Q: What does DFT (LDA) give for the (001) surface of BeP2 (P41212) (4.2 Å film)?
A: The ionization energy is 5.56 eV.

Q: What does r2SCAN+SOC give for the (11-20) facet of sodium lithium lanthanum phosphide (NaLi2LaP2) (P-3m1, No. 164) (slab thickness = 10.7 Å)?
A: The ionization energy is 3.91 eV.

Task: estimate the DFT-PBEsol result for the I_Br^× defect in a sheet of Bi2BrIO2 (24-atom host supercell) (remark: doubtful).
Answer: ionization energy 6.37 eV

Q: What does DFT-PBEsol give for the (110) surface of Y4N2STe2 (C2/m) (11.1 Å film)?
A: The ionization energy is 4.81 eV.

Task: estimate the PBEsol+D3(BJ) result for the (110) facet of IO2PbSb (P2_1/m, No. 11) (slab thickness = 11.0 Å).
Answer: ionization energy 5.86 eV

Task: estimate the DFT-r2SCAN result for the (110) facet of cesium beryllium chloride (CsBeCl3) (C2/m, No. 12) (slab thickness = 20.9 Å).
Answer: ionization energy 6.76 eV

Task: estimate the DFT-PBEsol result for the (110) facet of B4CO4 (I-4, No. 82) (slab thickness = 8.1 Å).
Answer: ionization energy 6.94 eV

Q: What does DFT-r2SCAN give for the (100) facet of Br2Cl2Cs2Pb (I4/mmm, No. 139) (slab thickness = 8.4 Å)?
A: The ionization energy is 5.53 eV.

Task: estimate the rev-vdW-DF2 result for the (11-20) surface of RbLi2YCl6 (R-3) (9.7 Å film).
Answer: ionization energy 7.34 eV

Task: estimate the HISS result for the (100) surface of Ba2PbF6 (Immm) (6.4 Å film).
Answer: ionization energy 7.20 eV

Task: estimate the HISS result for an ultrathin sheet of AsClTe (P3m1, No. 156) (2L) (remark: doubtful).
Answer: ionization energy 4.09 eV

Q: What does DFT-r2SCAN give for the (010) facet of AsLiSSe (Cm, No. 8) (slab thickness = 7.9 Å)?
A: The ionization energy is 5.55 eV.

Q: What does DFT-r2SCAN give for the (11-20) facet of strontium tin arsenide (SrSn2As2) (R-3m, No. 166) (slab thickness = 6.3 Å)?
A: The ionization energy is 3.97 eV.

Task: estimate the DFT (LDA) result for the (010) surface of CaMg5Se6 (C2/m) (17.6 Å film).
Answer: ionization energy 5.07 eV

Q: What does EV93 give for the (110) facet of dilithium oxide (Li2O) (P4_2/mnm, No. 136) (slab thickness = 9.1 Å)?
A: The ionization energy is 2.77 eV.

Task: estimate the PBEsol+D3(BJ) result for the (001) facet of distrontium silicate (Sr2SiO4) (Fddd, No. 70) (slab thickness = 6.4 Å).
Answer: ionization energy 5.53 eV

Task: estimate the TASK result for a thin (110)-oriented layer of SrCaSn intermetallic (t ≈ 11 Å, outermost Ca atoms replaced with Mg).
Answer: ionization energy 3.25 eV

Task: estimate the HISS result for the (100) surface of Ag2InGaTe4 (I-42m) (9.4 Å film).
Answer: ionization energy 5.28 eV

Q: What does DFT-r2SCAN give for the (11-20) surface of LaLuO3 (P3m1) (7.5 Å film)?
A: The ionization energy is 4.30 eV.

Q: What does DFT-r2SCAN give for the (100) surface of CsAlCl4 (Pnma) (11.6 Å film)?
A: The ionization energy is 7.39 eV.

Q: What does DFT-r2SCAN give for the Se_In^× defect (site 1 of 3) in a sheet of ordered In0.875Ga0.125Se (32-atom host supercell) (remark: doubtful)?
A: The ionization energy is 6.16 eV.

Q: What does DFT-r2SCAN give for a sheet of RaGa2Br6?
A: The ionization energy is 7.10 eV.

Q: What does HSE06+D3(BJ) give for an ultrathin sheet of HITeZr (R3m, No. 160) (layer number N = 1) (remark: doubtful)?
A: The ionization energy is 4.75 eV.

Task: estimate the DFT (LDA) result for the (100) facet of magnesium titanium trioxide (MgTiO3) (P-1, No. 2) (slab thickness = 20.1 Å).
Answer: ionization energy 5.66 eV